{"formula": "Li4OCl2", "sg": "I4/mmm", "xc": "r²SCAN", "calculated density [g/cc]": 2.06, "energy relative to competing phases [meV/atom]": 16, "crystal binding energy relative to isolated atoms [eV atom⁻¹]": 3.68}
{"formula": "Gd3Ni7B2", "sg": "P63/mmc", "xc": "r²SCAN", "calculated density [g/cc]": 9.44, "energy relative to competing phases [meV/atom]": -14, "crystal binding energy relative to isolated atoms [eV atom⁻¹]": 5.19, "Fermi-level density of states [per eV per atom]": 0.42}
{"formula": "Pd₂TlTe", "sg": "No. 57", "xc": "r2SCAN+rVV10", "calculated density [g/cc]": 10.65, "energy relative to competing phases [meV/atom]": 26, "crystal binding energy relative to isolated atoms [eV atom⁻¹]": 3.73, "Fermi-level density of states [per eV per atom]": 0.54}
{"formula": "Cu₂HgGeSeS₃", "sg": "No. 8", "xc": "r²SCAN", "calculated density [g/cc]": 5.78, "energy relative to competing phases [meV/atom]": 25, "crystal binding energy relative to isolated atoms [eV atom⁻¹]": 3.29}
{"formula": "HoBr₂F", "sg": "No. 194", "xc": "HSE06+D3", "calculated density [g/cc]": 6.32, "energy relative to competing phases [meV/atom]": 1}
{"formula": "NaPd₆As₄", "sg": "No. 187", "xc": "r²SCAN", "calculated density [g/cc]": 8.73, "energy relative to competing phases [meV/atom]": 29, "crystal binding energy relative to isolated atoms [eV atom⁻¹]": 3.79, "Fermi-level density of states [per eV per atom]": 0.58}
{"formula": "La₂NiOsO₆", "sg": "No. 14", "xc": "r²SCAN", "calculated density [g/cc]": 8.36, "energy relative to competing phases [meV/atom]": 48, "crystal binding energy relative to isolated atoms [eV atom⁻¹]": 6.22}
{"formula": "HgSn(BO₃)₂", "sg": "No. 148", "xc": "r2SCAN+rVV10", "calculated density [g/cc]": 6.64, "energy relative to competing phases [meV/atom]": 1, "crystal binding energy relative to isolated atoms [eV atom⁻¹]": 5.38}
{"formula": "Ni31Si", "sg": "I4/mmm", "xc": "r²SCAN", "calculated density [g/cc]": 9.12, "energy relative to competing phases [meV/atom]": 12, "crystal binding energy relative to isolated atoms [eV atom⁻¹]": 4.70, "Fermi-level density of states [per eV per atom]": 1.24}
{"formula": "Ca₃PbSe₄", "sg": "No. 166", "xc": "r2SCAN+rVV10", "calculated density [g/cc]": 5.01, "energy relative to competing phases [meV/atom]": 13, "crystal binding energy relative to isolated atoms [eV atom⁻¹]": 4.48}
{"formula": "InAsTe₃", "sg": "No. 11", "xc": "optB86b-vdW", "calculated density [g/cc]": 6.37, "energy relative to competing phases [meV/atom]": 12, "Fermi-level density of states [per eV per atom]": 0.11}
{"formula": "Hg15Cd16MnO16Se16", "sg": "P1", "xc": "r²SCAN", "calculated density [g/cc]": 7.75, "energy relative to competing phases [meV/atom]": 150, "crystal binding energy relative to isolated atoms [eV atom⁻¹]": 2.43, "Fermi-level density of states [per eV per atom]": 0.02}
{"formula": "TiTa2B4", "sg": "Immm", "xc": "r²SCAN", "calculated density [g/cc]": 10.65, "energy relative to competing phases [meV/atom]": 15, "crystal binding energy relative to isolated atoms [eV atom⁻¹]": 7.45, "Fermi-level density of states [per eV per atom]": 0.18}
{"formula": "Cu₂CdSiTe₃Se", "sg": "No. 8", "xc": "r2SCAN+rVV10", "calculated density [g/cc]": 5.80, "energy relative to competing phases [meV/atom]": 26, "crystal binding energy relative to isolated atoms [eV atom⁻¹]": 3.34}
{"formula": "(NO₂)₈Au(AsF₆)₇F₆", "sg": "No. 2", "xc": "r2SCAN+rVV10", "calculated density [g/cc]": 3.44, "energy relative to competing phases [meV/atom]": 0, "crystal binding energy relative to isolated atoms [eV atom⁻¹]": 3.49}
{"formula": "ScV2O6", "sg": "P21/m", "xc": "r2SCAN+U", "calculated density [g/cc]": 3.59, "energy relative to competing phases [meV/atom]": 47}